Task: estimate the r2SCAN meta-GGA result for a S-on-O substitution paired with a Ba-on-Hf substitution (SO–BaHf) in monoclinic hafnium(IV) oxide (charge -2, on the O site with 3 Hf at 2.04 to 2.14 Å, atom: Hf with 6 O at 2.02 to 2.25 Å and 1 S at 2.44 Å, 2.4 Å from the defect).
Answer: ground-state q_Bader(Hf) 2.52 e and defect-induced change in the Bader charge on hafnium -0.13 e

Q: What does r²SCAN+rVV10 give for the etch step (*O)3Si(CH3) + HF(g) + HF(g) → (*O)2SiF(CH3) + *OH + HF(g) (HF breaking the Si-O back bond, with a second HF as the proton's relay) on α-cristobalite SiO2(101) with 4.9 Si-CH3 per 100 Å² (1.63 nm² cell) (remark: not checked against measurements; a better way to the gas may need less)?
A: The desorption energy of the gas-phase product is 0.23 eV.